Simulation summary

Calculations on Pm-3m Ti3InN(110) on R-3m KLuS2(10-14) with r²SCAN+rVV10 (remark: this method failed a lab check: work of separation) yield an ideal work of separation (W$_{sep}$) of 1.90 J/m^2. Calculations on a hexagonal WN(0001)/rhombohedral MoS$_2$(0001) stack with r²SCAN+rVV10 yield a smallest cross-interface atomic separation of 2.35 Å and an interface dipole potential of 0.114 eV. With r²SCAN+rVV10 with HSE06 band edges, we obtain for Mo(110) on YOF(0001) (rhombohedral oxyfluoride structure) an electron barrier height of 2.67 eV. Calculations on Hf$_5$Sb$_4$ (space group I4/m, No. 87) with DFT (r2SCAN) yield a volumetric mass density of 9.97 g/cm3, an E$_{hull}$ (compound itself excluded from the hull) of 99 meV atom⁻¹, a cohesive energy of 5.16 eV per atom and a N(E$_F$) of 0.88 per eV per atom. Calculations on P-3m1 Pr2O2Se(01-11) on I-42d AgAlSe2(110) with r²SCAN+rVV10 yield an ideal work of separation (W$_{sep}$) of 0.770 J/m^2, a smallest cross-interface atomic separation of 1.74 Å and an interface dipole potential of -1.02 eV. With r²SCAN+rVV10, we obtain for P-43m Cu3TaSe4(100) on Pm-3m BaSnO3(100) an ideal work of separation (W$_{sep}$) of 0.798 J/m^2, a smallest cross-interface atomic separation of 2.00 Å and an interface dipole potential of 0.436 eV. With r²SCAN+rVV10, we obtain for a cubic YH$_2$(110)/tetragonal ZrAl$_3$(001) stack an ideal work of separation (W$_{sep}$) of 1.52 J/m^2, a smallest cross-interface atomic separation of 2.18 Å and a CPD of -2.50 eV. With r²SCAN+rVV10, we obtain for an orthorhombic InBr(010)/cubic BaSnO$_3$(100) stack an ideal work of separation (W$_{sep}$) of 0.818 J/m^2, a smallest cross-interface atomic separation of 2.15 Å and an interface dipole potential of -0.183 eV. Calculations on Fm-3m Pd(110) on P-3m1 La2O3(01-11) with r²SCAN+rVV10 yield a smallest cross-interface atomic separation of 2.04 Å and an interface dipole potential of 1.34 eV. With r²SCAN+rVV10, we obtain for a cubic Th(111)/tetragonal CoF$_2$(100) stack (remark: this method failed a lab check: work of separation) an ideal work of separation (W$_{sep}$) of 2.81 J/m^2. With r²SCAN+rVV10, we obtain for a tetragonal Sn(100)/trigonal Ti$_2$O(10-10) stack an ideal work of separation (W$_{sep}$) of 3.27 J/m^2, a smallest cross-interface atomic separation of 2.67 Å and a CPD of 0.359 eV. Calculations on a cubic Mo$_3$Ga(111)/monoclinic V$_2$O$_5$(001) stack with r²SCAN+rVV10 with HSE06 band edges (remark: this method failed a lab check: a barrier's change between two metals on one substrate) yield an electron barrier height of 0.282 eV and a hole barrier height of 2.55 eV.